Computed values

Zn4P6N12Te [I-43m] by r²SCAN → Raman shift Δν̃ of the most intense peak 717 cm⁻¹, integrated intensity of the strongest Raman line as a percentage of the total 51, Raman efficiency of the strongest peak 67 ×10⁻⁹ per cm per sr, Raman efficiency summed over all modes 130 ×10⁻⁹ per cm per sr, average ion-clamped dielectric constant 4.44